Computed values

crystal; space group; system; method; remark; result; measured
HgZn4SeS2Te2; R3m; -; PBE+D3; doubtful: it includes the strain energy of another functional's geometry; ΔH_mix relative to HgZn4Se3Te2 (R3m) and HgZn4S3Te2 (R3m) 4.480 meV per atom; -
C15 Zn2Zr; -; Nb_{Zr}, substituted fraction x = 1/8; r²SCAN; -; density of states within about 0.4 eV of the Fermi energy 0.915 states/eV per atom; -
rhombohedral Bi2GeTe4; R3m, rhombohedral; two-dimensional structure, number of layers: 1; HSE06; doubtful: the step to a band edge, which was taken from another method's bands, may not hold here; theoretical bandgap energy 0.63 eV; bulk Bi2GeTe4 (R-3m): band gap 0.23 eV
Ba2SnO4; -; (001) film, about 13 Å thick; HSE06@PBE; -; theoretical bandgap energy 3.94 eV; -
monoclinic AsCdPSn; Cc, monoclinic; -; PBE0; -; theoretical bandgap energy 1.23 eV; -
monoclinic potassium lutetium sulfide; C2/m, monoclinic; Bi_{S}, -1.5% biaxial strain in the (10-10) plane, 1/18 doping; PBEsol; -; "total spin magnetic moment of the cell 1 Bohr magnetons; largest local spin magnetic moment μ_spin 0.281 Bohr magnetons"; -
InAlGa2Sb4; Pmm2; -; MACE-MPA-0 (machine-learned potential); -; formation enthalpy -0.15 eV per atom; -
ReMoP2As2; P1; -; PBE; -; density of states within about 0.4 eV of the Fermi energy 0.288 states/eV per atom; -
(110) full-Heusler Fe2SnTi surface; -; thickness t = 8.4 Å; PBEsol; doubtful; workfunction 4.43 eV; -
orthorhombic ordered In0.2Al0.8Sb; Imm2, orthorhombic; Ge_{Al} (site 1 of 2), 25% Ge doping; PBE; -; "unit-cell edge length a 4.476 Å; unit-cell edge length b 22.56 Å; lattice constant c 6.351 Å; average of the 4 shortest interatomic distances from the doping site 2.774 Å; ΔV/V (per-atom volumes) 2.215 %"; -
trigonal Hf2N6NbZr3; P3m1, trigonal; -; PBE; -; density of states within about 0.4 eV of the Fermi energy 0.285 states/eV per atom; -
(001) cubic InSe4Ta4Te4 surface; F-43m, cubic; thickness t = 11.0 Å; r²SCAN; -; "avg. NN distance r_NN 2.609 Å; vertical distance between the film's topmost and bottommost nuclei 9.011 Å; shortest interatomic distance 2.457 Å"; -
triclinic ordered Sb2Se0.5Te2.5; P-1, triclinic; V_{Sb}× (next to 1 Se and 5 Te), supercell size: 30 atoms, reference: pure elements; r2SCAN+rVV10; doubtful: it includes the strain energy of another functional's geometry; ΔE_f 1.56 eV; -
(11-20) rhombohedral ordered Sc0.5In0.5N surface; R-3m, rhombohedral; thickness t = 4.9 Å; r2SCAN+D3(BJ); -; workfunction 3.92 eV; -
monoclinic ordered Mg0.5Zn0.5SiO3; Cm, monoclinic; -; rigid-ion Morse (force field); -; incompressibility 144 GPa; -
monoclinic BiSbTe3; Cm, monoclinic; As_{Te} (next to 1 Bi and 2 Sb), 16.7% As doping; PBEsol; -; density of states within about 0.4 eV of the Fermi energy 0.249 states/eV per atom; -
hexagonal B3Re7; P63mc, hexagonal; -; r²SCAN; -; density of states within about 0.4 eV of the Fermi energy 0.486 states/eV per atom; -
CuAu-ordered In0.5Ga0.5Sb; -; -; PW91; doubtful: it includes the strain energy of another functional's geometry; ΔH_mix relative to InSb (F-43m) and GaSb (F-43m) 15.28 meV per atom; -
hexagonal CRe2; P63/mmc, hexagonal; H_{i}×, in the carbon-rich limit, using a cell of 24 atoms; PET-OMAD-S (machine-learned potential); -; ΔE_f 0.72 eV; -
triclinic ordered In0.5Al0.25Ga0.25Sb0.75As0.25; P1, triclinic; -; LDA; -; theoretical E_LUMO − E_HOMO 0.084 eV; -
hexagonal Ag2CoSn2; P-6m2, hexagonal; -; r2SCAN+rVV10; -; density of states within about 0.2 eV of the Fermi energy 0.385 states/eV per atom; -
Ti2ZrCN2; I4/mmm; -; r²SCAN; -; density of states within about 0.2 eV of the Fermi energy 0.379 states/eV per atom; -
galena (lead sulfide); -; (110) surface, thickness t = 10.6 Å; LAK; doubtful: it includes the strain energy of another functional's geometry; surface energy γ 0.53 J/m2; -
(10-10) wurtzite gallium nitride surface; -; thickness t = 8.4 Å; RPBE+D3; -; ionisation energy 5.48 eV; "GaN (P63mc): ionisation energy 7.5 eV (p-type; sum of electron affinity and band gap)"
(100) orthorhombic ordered Ge0.5Si0.5O2 surface; Pmn21, orthorhombic; thickness t = 7.0 Å; HSE06@PBE; -; ionisation energy 8.34 eV; -
(100) orthorhombic Ag2CuSn surface; Pmn21, orthorhombic; thickness t = 4.7 Å; PBE; -; surface energy γ 0.63 J/m2; -
(10-11) ilmenite-type lithium niobate surface; R-3, rhombohedral; thickness t = 13.0 Å; HSE06@PBE; -; theoretical minimum vertical band gap 5.595 eV; bulk LiNbO3 (R3c): smallest direct gap 4.3 eV (single crystal, 298 K, direct transition)
trigonal Cd5S2Se4Zn; P3m1, trigonal; Se_{S}× (site 2 of 2), supercell size: 36 atoms, reference: pure elements; SevenNet-l3i5 (machine-learned potential); -; ΔE_f 0.04 eV; -
zinc-blende ZnSe; F-43m; (110) surface, 12.0 Å film; r²SCAN; doubtful: it includes the strain energy of another functional's geometry; surface energy γ 0.42 J/m2; surface energy 0.6 J/m² ((110) face, fracture energy, fracture experiments)
(10-10) hexagonal tin carbide surface; P63mc, hexagonal; 12.3 Å film with H-terminated surfaces; PBEsol; -; electron affinity (EA) 2.91 eV; -
rhombohedral antimony telluride; R-3m, rhombohedral; two-dimensional structure, 3 layers thick; PBE+D4; -; electron affinity (EA) 4.32 eV; -
TaS2; R-3m; Se substituting for S (site 1 of 2), 1 in 16; PBE+D3(BJ); -; density of states within about 0.4 eV of the Fermi energy 0.437 states/eV per atom; -